First-principles data

At the r²SCAN level, Ti2Ni2GaBi (I-42d) shows a centroid of the Ti-projected phonon DOS of 224 cm-1, a centroid of the Ni-projected phonon DOS of 209 cm-1, a centroid of the Ga-projected phonon DOS of 172 cm-1 and a centroid of the Bi-projected phonon DOS of 116 cm-1.
According to r²SCAN+rVV10, GdOBr (P4/nmm) has a centroid of the Gd-projected phonon DOS of 135 cm-1, a centroid of the O-projected phonon DOS of 437 cm-1 and a centroid of the Br-projected phonon DOS of 102 cm-1.
According to r²SCAN+rVV10, ZnSiSb$_2$ (I-42d) has a centroid of the Zn-projected phonon DOS of 148 cm-1, a centroid of the Si-projected phonon DOS of 309 cm-1 and a centroid of the Sb-projected phonon DOS of 127 cm-1.
According to r²SCAN+U, double perovskite La$_2$FeCrO$_6$ (P2$_1$/c) has a centroid of the La-projected phonon DOS of 129 cm-1, a centroid of the Fe-projected phonon DOS of 255 cm-1, a centroid of the Cr-projected phonon DOS of 319 cm-1 and a centroid of the O-projected phonon DOS of 396 cm-1.
At the r²SCAN+U level, Lu$_2$NiMnO$_6$ (P2$_1$/c) shows a centroid of the Lu-projected phonon DOS of 130 cm-1, a centroid of the Ni-projected phonon DOS of 241 cm-1, a centroid of the Mn-projected phonon DOS of 355 cm-1 and a centroid of the O-projected phonon DOS of 447 cm-1.
At the r²SCAN level, double perovskite Sr$_2$SmNbO$_6$ shows a centroid of the Sr-projected phonon DOS of 129 cm-1, a centroid of the Sm-projected phonon DOS of 146 cm-1, a centroid of the Nb-projected phonon DOS of 246 cm-1 and a centroid of the O-projected phonon DOS of 376 cm-1.
At the r²SCAN+U level, Mn$_2$V$_3$O$_8$ (C2/m) shows a centroid of the Mn-projected phonon DOS of 178 cm-1, a centroid of the V-projected phonon DOS of 300 cm-1 and a centroid of the O-projected phonon DOS of 440 cm-1.
At the r²SCAN level, LiLaS$_2$ (P2$_1$/c) shows a centroid of the Li-projected phonon DOS of 322 cm-1, a centroid of the La-projected phonon DOS of 109 cm-1 and a centroid of the S-projected phonon DOS of 210 cm-1.
According to r²SCAN, Ba$_3$LaIrO$_6$ (R-3c) has a centroid of the Ba-projected phonon DOS of 106 cm-1, a centroid of the La-projected phonon DOS of 148 cm-1, a centroid of the Ir-projected phonon DOS of 165 cm-1 and a centroid of the O-projected phonon DOS of 349 cm-1.
At the r²SCAN level, monazite NdPO$_4$ shows a centroid of the Nd-projected phonon DOS of 138 cm-1, a centroid of the P-projected phonon DOS of 648 cm-1 and a centroid of the O-projected phonon DOS of 507 cm-1.
At the r²SCAN level, Nd2Pt2O7 (Fd-3m) shows a centroid of the Nd-projected phonon DOS of 141 cm-1, a centroid of the Pt-projected phonon DOS of 193 cm-1 and a centroid of the O-projected phonon DOS of 462 cm-1.
According to r²SCAN, SrSiN$_2$ (P2$_1$/c) has a centroid of the Sr-projected phonon DOS of 129 cm-1, a centroid of the Si-projected phonon DOS of 530 cm-1 and a centroid of the N-projected phonon DOS of 554 cm-1.
According to r²SCAN, BiAl(BO3)2 (C2) has a centroid of the Bi-projected phonon DOS of 108 cm-1, a centroid of the Al-projected phonon DOS of 485 cm-1, a centroid of the B-projected phonon DOS of 903 cm-1 and a centroid of the O-projected phonon DOS of 502 cm-1.
According to r²SCAN+U, YCrGeO5 (Pbam) has a centroid of the Y-projected phonon DOS of 180 cm-1, a centroid of the Cr-projected phonon DOS of 340 cm-1, a centroid of the Ge-projected phonon DOS of 295 cm-1 and a centroid of the O-projected phonon DOS of 478 cm-1.
At the r²SCAN level, Sr$_4$AlTaO$_8$ (Cmmm) shows a centroid of the Sr-projected phonon DOS of 144 cm-1, a centroid of the Al-projected phonon DOS of 403 cm-1, a centroid of the Ta-projected phonon DOS of 193 cm-1 and a centroid of the O-projected phonon DOS of 407 cm-1.
At the r²SCAN+rVV10 level, Cd3ZnTe4 (I-42m) shows a centroid of the Cd-projected phonon DOS of 96 cm-1, a centroid of the Zn-projected phonon DOS of 135 cm-1 and a centroid of the Te-projected phonon DOS of 110 cm-1.
At the r²SCAN+rVV10 level, PtP2S6 (R3) shows a centroid of the Pt-projected phonon DOS of 135 cm-1, a centroid of the P-projected phonon DOS of 412 cm-1 and a centroid of the S-projected phonon DOS of 264 cm-1.
At the r²SCAN+rVV10 level, GeTe (Pnma) shows a centroid of the Ge-projected phonon DOS of 124 cm-1 and a centroid of the Te-projected phonon DOS of 99 cm-1.
According to r²SCAN+rVV10, α-La$_2$S$_3$ has a centroid of the La-projected phonon DOS of 114 cm-1 and a centroid of the S-projected phonon DOS of 214 cm-1.
At the r²SCAN level, Sr$_3$Y(BO$_3$)$_3$ (R-3) shows a centroid of the Sr-projected phonon DOS of 131 cm-1, a centroid of the Y-projected phonon DOS of 193 cm-1, a centroid of the B-projected phonon DOS of 900 cm-1 and a centroid of the O-projected phonon DOS of 456 cm-1.
According to r²SCAN+rVV10, Cs$_3$SbSe$_3$ (P2$_1$3) has a centroid of the Cs-projected phonon DOS of 54 cm-1, a centroid of the Sb-projected phonon DOS of 120 cm-1 and a centroid of the Se-projected phonon DOS of 107 cm-1.
According to r²SCAN+U, Sr$_2$NiRhO$_6$ (I4/m) has a centroid of the Sr-projected phonon DOS of 126 cm-1, a centroid of the Ni-projected phonon DOS of 220 cm-1, a centroid of the Rh-projected phonon DOS of 271 cm-1 and a centroid of the O-projected phonon DOS of 387 cm-1.
At the r²SCAN+U level, 4H-BaMnO$_3$ shows a centroid of the Ba-projected phonon DOS of 112 cm-1, a centroid of the Mn-projected phonon DOS of 325 cm-1 and a centroid of the O-projected phonon DOS of 413 cm-1.
According to r²SCAN, BiMg$_2$ZrO$_6$ (R3) has a centroid of the Bi-projected phonon DOS of 124 cm-1, a centroid of the Mg-projected phonon DOS of 318 cm-1, a centroid of the Zr-projected phonon DOS of 214 cm-1 and a centroid of the O-projected phonon DOS of 398 cm-1.